First-principles data

- copper indium chromium oxide Cu2InCrO4 [P-3m1], at 600 K: r2SCAN+U phonon frequency at 50% of cumulative κ_lat (grain size 100 nm) 106 cm^-1, phonon frequency at 90% of cumulative κ_lat (grain size 100 nm) 248 cm^-1
- silicon ditelluride (SiTe2) [I-42d], mobile electrons: HSE06 with spin–orbit coupling 300 K Seebeck coefficient when doped to 1e+18 carriers per cubic centimeter -448 μV K⁻¹, 300 K Seebeck coefficient when doped to 1e+19 carriers per cubic centimeter -259 μV K⁻¹, 300 K Seebeck coefficient when doped to 1e+20 carriers per cubic centimeter -103 μV K⁻¹, 300 K Seebeck coefficient when doped to 1e+21 carriers per cubic centimeter -25 μV K⁻¹